[ωB97X-D3(BJ)] gaseous Ir(CO)(NO), name: carbonyl(nitrosyl)iridium: Hirshfeld charge on the Ir atom = 0.09 e, Hirshfeld charge on the carbonyl ligand = -0.04 e, Hirshfeld charge on the nitrosyl ligand = -0.04 e
[r2SCAN on r2SCAN+rVV10 geometries] clean RuAl(110) slab, surface Ru atom (bonded to 6 Al and 4 Ru, and to N of the adsorbate; 0.1 Å above the adsorbate-free surface's top heavy atom) beside intact adsorbed pyridine, coverage 1.00 per nm²: Bader charge of Ru (ground state) = -1.32 e, Bader charge of Ru (with the core hole, counting its charge) = -1.22 e
[rev-vdW-DF2] AlN(10-10) with NH2 and H coadsorbed one per site on all first-layer Al and N atoms respectively, band of the rock of NH2 bonded to Al (mixed with the wag of NH2 bonded to Al; bend of NH bonded to Al and Hf; the lower in wavenumber of 2 such; one mode per cell) at the reacting site after the step N-H* + Hf(NMe2)4 → N-Hf(NMe2)3* + HNMe2, 0.9 nm² cell (remark: the product may have lower forms; less sure, as it couples to atoms that were held): harmonic wavenumber = 647 cm-1
[LDA on rescaled PBEsol geometries] Ag(775) surface (Fm-3m), unreconstructed, vicinal to (111) (remark: not checked against measurements): surface energy = 1.25 J/m2; vs measured: Ag (Fm-3m): mean surface energy = 1.14 J/m² (crystal-vapour)
[B2GP-PLYP-D3(BJ)//ωB97X-D3(BJ)] gaseous W(PH3), name: (phosphine)tungsten (remark: not checked against measurements; includes a large, rough spin-orbit shift; a ground state's spin is unsure; the neutral has a lower form): vertical ionization energy = 6.10 eV, adiabatic ionization energy = 6.08 eV
[PBEsol ΔSCF on r2SCAN+rVV10 geometries] clean Ru(0001), C atom (in C5H7CuO2; bonded to H and 2 C, and to Ru of the surface) of the adsorbed product of the step Cu(acac)2 → Cu(acac)* + acac*, coverage 0.99 per nm² (remark: its lab check passed, but had no case like this; the product may have lower forms): core-level C 1s binding energy (from the Fermi level, calibrated to one measured line) = 284.14 eV
[r2SCAN with HSE06 band edges + a polaron self-interaction correction] ZnInGaO4 (No. 160), potassium dopant on a zinc site (remark: this method missed its lab check on levels): zero phonon line (electron capture at charge 0) = 2.01 eV, relaxation energy (electron capture at charge 0) = 0.86 eV, mean phonon energy (electron capture at charge 0) = 49 meV, lower bound on the Huang Rhys factor (electron capture at charge 0) = 17.7, classical barrier to nonradiative capture (electron capture at charge 0) = 0.38 eV, emission width at 300 K (electron capture at charge 0) = 0.56 eV
[transition-state theory on ωB97M-V//r2SCAN+rVV10] amorphous Al2O3 with 7.2×10¹⁴ OH/cm², tricarbonyl(trimethylenemethane)ruthenium adsorbed on a full inhibitor layer of ethanol (bound by EtOH + OH* → C2H5O* + H2O; 5.4 per nm²), less one molecule per cell,, 1.11 nm² cell (remark: not checked against measurements; one patch of a glass that a learned potential made; the slab has a lower form; with estimated vibrations): Arrhenius activation energy of molecular desorption (250 °C) = 0.80 eV, log10 of the rate constant of molecular desorption in s⁻¹ (150 °C) = 9.1, log10 of the rate constant of molecular desorption in s⁻¹ (250 °C) = 11.0, log10 of the rate constant of molecular desorption in s⁻¹ (350 °C) = 12.2
[r2SCAN + T-matrix and Boltzmann transport] cubic AlP, zinc incorporated on the aluminum sublattice (Zn_Al), charge -1, no free-carrier scattering, 1e20 defects/cm³ (remark: this method missed its lab check on dopants that give free carriers; the defect's scattering is probably a little low): mean phonon-defect scattering rate from the force-constant change alone (1 THz) = 0.0062 ns⁻¹, mean phonon-defect scattering rate from the force-constant change alone (1.5 THz) = 0.033 ns⁻¹, mean phonon-defect scattering rate from the force-constant change alone (2 THz) = 0.12 ns⁻¹, mean phonon-defect scattering rate from the force-constant change alone (3 THz) = 1.9 ns⁻¹, mean phonon-defect scattering rate from the force-constant change alone (4 THz) = 20 ns⁻¹, mean phonon-defect scattering rate from the force-constant change alone (6 THz) = 28 ns⁻¹
[r2SCAN+rVV10] amorphous HfO2 with 6.7×10¹⁴ OH/cm², reaction [C5H9O2]* + Hf(NMe2)4 → NMe2* + [C5H9O2]Hf(NMe2)3* (Hf(NMe2)4 = tetrakis(dimethylamido)hafnium) at a full inhibitor layer of pivalic acid (bound by tBuCOOH + OH* → C5H9O2* + H2O; 3.3 per nm²), 1.19 nm² cell (remark: not checked against measurements; a higher saddle may lie on the way; an unconfirmed saddle; one patch of a glass that a learned potential made): transition-state energy (relative to the separated reactants) = 1.14 eV, activation barrier (from the adsorbed state) = 1.77 eV
[r2SCAN+rVV10] clean W(110), Al atom (in C2H5Al; bonded to C, and to 4 W of the surface) of reacted AlEt3 (split into C2H5Al (on W) and 2 × C2H5 (on W)), coverage 0.88 per nm² (remark: other products may be lower): bond length Al-C = 1.98 Å, shortest bond length Al-W (to the surface) = 2.62 Å, longest bond length Al-W (to the surface) = 2.96 Å, height above the adsorbate-free surface's top heavy atom = 2.0 Å
[B2GP-PLYP-D3(BJ)//ωB97X-D3(BJ)] gas-phase dissociative electron attachment e⁻ + TaCl4(NMe2) → TaCl4⁻ + NMe2 (remark: not checked against measurements; a ground state's spin is unsure): thermochemical threshold energy at 0 K = 1.72 eV
[HISS] interstitial H at the interface between SiO2 and Si0.5Ge0.5(001) strained to the Si lattice, 5.6 Å into the amorphous SiO2 from interface 1, bonded to 1 O at charge +1, bonded to 1 Si at charge -1 (remark: one site in one model; one charge is only metastable; the same calculation in HSE06 missed its lab check): transition level above valence band of Si0.5Ge0.5 (+1/0) = 1.16 eV
[PBE0-D3(BJ)//ωB97X-D3(BJ)] gaseous NbF2Cl, name: chlorodifluoroniobium (remark: not checked against measurements; a ground state's spin is unsure): adiabatic electron affinity = 1.32 eV, anion vertical detachment energy = 1.91 eV
[a collision-limit estimate on r2SCAN-D4//PBE0-D3(BJ)] gas-phase reaction InCl2(OH) → InCl(OH) + Cl (remark: not checked against measurements): log10 of an upper bound on the high-pressure rate constant in s⁻¹ (200 °C) = -22.5, log10 of an upper bound on the high-pressure rate constant in s⁻¹ (300 °C) = -15.6, log10 of an upper bound on the high-pressure rate constant in s⁻¹ (400 °C) = -10.8
[LAK ΔSCF on r2SCAN geometries] amorphous Al2O3 between TaN(001) electrodes with 4.8 more O per nm², O atom (bonded to 3 Al at 1.81 to 1.82 Å; 3.7 Å into the amorphous Al2O3 from the electrode's outer plane) in a stack (remark: atoms' shifts narrowly missed their lab check; one small model of the interface; the stack has a lower, rebuilt form; the oxide's binding energies are probably too high): core-level O 1s binding energy (from the Fermi level, calibrated to one measured line) = 532.57 eV